Calculated properties

PBE predicts that monoclinic Hf$_{3}$SiO$_{8}$ (P2/m) (under 8 GPa) has a theoretical VBM–CBM gap of 3.10 eV.

PET-OMat-S (machine-learned potential) gives monoclinic CdMnSe$_{2}$ (Cm) (+1.6% biaxial strain parallel to (010), zero out-of-plane strain) an energy relative to the unstrained structure of 4.402 meV per atom and a direction-averaged in-plane stress σ$_{ip}$ (positive for tension) of 1.544 GPa.

LDA gives tetragonal SnZnO$_{2}$ (P4mm) an electron effective mass m* of 0.47 mₑ.

PBEsol predicts that tetragonal La$_{2}$RuAlO$_{6}$ (P4/mmm) (under 2.5 GPa) has a unit cell dimension a of 3.838 Å, a cell length c of 7.662 Å, a mass per unit volume of 7.382 g/cm^3, a nearest-neighbor distance averaged over all atoms of 2.049 Å, a d$_{min}$(La–first shell) of 2.695 Å and a maximum distance from La to its first-shell neighbors of 2.728 Å.